Computed values

rock salt-type TiN(001) covered by Mo(110) by r2SCAN+rVV10 -> work of separation W_sep 2.71 J m-2, work of adhesion (capped at twice the metal surface energy) 2.71 J m-2, angle of contact 101 degrees, equilibrium interfacial distance d_0 2.31 angstrom
P-3m1 ZrSe2(0001) on Pnnm OsSb2(010) by r2SCAN+rVV10 -> work of separation W_sep 0.247 J m-2, minimum interfacial distance 2.71 angstrom, interface dipole 0.730 eV
Pm-3m CoAl(110) on Pmn21 Te2SO7(110), fit 2 by r2SCAN+rVV10 (remark: this method failed a lab check: work of separation) -> work of separation W_sep 1.59 J m-2
Fm-3m NaBr(100) on P-3m1 Ge2As2Te5(0001) by r2SCAN+rVV10 -> work of separation W_sep 0.208 J m-2, minimum interfacial distance 3.54 angstrom, interface dipole -0.00283 eV
P63/mmc GaSe(0001) on P21 Te2O5(001) by r2SCAN+rVV10 -> work of separation W_sep 0.185 J m-2, minimum interfacial distance 2.86 angstrom, interface dipole -0.0121 eV
Si(100) (Fd-3m) on top of PtGeSe(010) (Pca21) by r2SCAN+rVV10 -> work of separation W_sep 1.83 J m-2, minimum interfacial distance 2.32 angstrom, interface dipole -0.315 eV
AlInP2(112) (P-4m2) [zincblende (110)] on top of Sr4P2O(001) (I4/mmm) by r2SCAN+rVV10 -> work of separation W_sep 0.871 J m-2, minimum interfacial distance 2.24 angstrom, interface dipole 1.95 eV
I41/amd YSi2(001) on R-3m PdCoO2(0001), fit 3 by r2SCAN+rVV10 -> work of separation W_sep 4.84 J m-2, minimum interfacial distance 2.17 angstrom, work function difference (YSi2 minus PdCoO2) 0.104 eV
YScO3(100) (Pnma) on top of GeSe(001) (Pnma) by r2SCAN+rVV10 -> work of separation W_sep 0.848 J m-2, minimum interfacial distance 1.88 angstrom, interface dipole -0.220 eV
Ni3Sn4(001) (C2/m) on top of TaN(100) (Fm-3m) by r2SCAN+rVV10 -> work of separation W_sep 1.97 J m-2, minimum interfacial distance 1.99 angstrom, work function difference (Ni3Sn4 minus TaN) 1.33 eV
P63/mmc Ta2GaC(0001) on Fm-3m Cu(111) by r2SCAN+rVV10 -> work of separation W_sep 4.58 J m-2, minimum interfacial distance 2.49 angstrom, work function difference (Ta2GaC minus Cu) 0.236 eV
Fd-3m YIr2(111) on Fddd TiSi2(001) by r2SCAN+rVV10 -> work of separation W_sep 3.89 J m-2, minimum interfacial distance 2.37 angstrom, work function difference (YIr2 minus TiSi2) -0.0766 eV
P63/mmc Zr3Al3C5(0001) on I4/mmm In(101), fit 2 by r2SCAN+rVV10 -> work of separation W_sep 1.71 J m-2, minimum interfacial distance 2.76 angstrom, work function difference (Zr3Al3C5 minus In) -1.13 eV
GeSb2Te4(0001) (R-3m) on top of MnS(100) (Fm-3m) by r2SCAN+rVV10 -> work of separation W_sep 0.405 J m-2, minimum interfacial distance 3.27 angstrom, interface dipole -0.212 eV
Al5C3N(0001) (P63/mmc) on top of GeTe(100) (Fm-3m) by r2SCAN+rVV10 -> work of separation W_sep 0.566 J m-2, minimum interfacial distance 2.17 angstrom, interface dipole -0.423 eV
Al(100) (Fm-3m) on top of BaMoO4(001) (I41/a) by r2SCAN+rVV10 (remark: this method failed a lab check: work of separation) -> work of separation W_sep 0.707 J m-2
Lu(0001) (P63/mmc) on top of TaN(100) (Fm-3m) by r2SCAN+rVV10 -> work of separation W_sep 3.21 J m-2, minimum interfacial distance 2.23 angstrom, work function difference (Lu minus TaN) 0.463 eV
CsO(011) (Immm) on top of InOF(100) (Fddd) by r2SCAN+rVV10 -> work of separation W_sep 0.659 J m-2, minimum interfacial distance 2.79 angstrom, interface dipole -3.69 eV
V2B3(010) (Cmcm) on top of LaTe(100) (Fm-3m) by r2SCAN+rVV10 -> work of separation W_sep 2.18 J m-2, minimum interfacial distance 2.35 angstrom, work function difference (V2B3 minus LaTe) 1.59 eV
F-43m ZnS(110) on Fd-3m Si(110) by r2SCAN+rVV10 -> work of separation W_sep 2.09 J m-2, minimum interfacial distance 2.25 angstrom, interface dipole -0.344 eV
P63/mmc Ho(10-10) on Cmcm TiSi2(010) by r2SCAN+rVV10 -> work of separation W_sep 3.38 J m-2, minimum interfacial distance 2.66 angstrom, work function difference (Ho minus TiSi2) -1.80 eV
Fm-3m Cu(111) on P63/mmc Hf2S(0001) by r2SCAN+rVV10 -> work of separation W_sep 3.95 J m-2, minimum interfacial distance 2.51 angstrom, work function difference (Cu minus Hf2S) 0.415 eV
CoSi2(111) (Fm-3m) on top of Li2O(111) (Fm-3m) by r2SCAN+rVV10 (remark: this method failed a lab check: work of separation) -> work of separation W_sep 0.495 J m-2
BaO(100) (Fm-3m) on top of Ca4Al6O13(100) (I-43m) by r2SCAN+rVV10 -> work of separation W_sep 1.29 J m-2, minimum interfacial distance 1.76 angstrom, interface dipole -0.447 eV